{"compound": "H/Ge(001)-(2×1), H-covered everywhere but the reaction site", "system": "reaction SiH3Cl(g) → SiH3* + Cl* (dissociative adsorption) at the two atoms of one dimer (bare Ge and bare Ge), lateral cell area of 2.56 nm²", "method": "RPBE//r²SCAN+rVV10", "remark": "not checked against measurements", "adsorption energy before reaction (negative if bound) [eV]": 0.04, "reaction energy (from the separated reactants to the product) [eV]": -0.87}
{"compound": "bare TiN(100) slab", "system": "reaction MoF6 → MoF5* + F* at a full inhibitor layer of acetylacetone (enol) (bound by Hacac → C5H7O2* + ½ H2; 3.4 per nm²), slab cell with a surface area of 1.78 nm²", "method": "rev-vdW-DF2//r²SCAN+rVV10", "remark": "not checked against measurements; a product has no bond to the surface, and might desorb; its electronic state is in doubt", "reaction energy (from the separated reactants to the adsorbed products) [eV]": -1.96}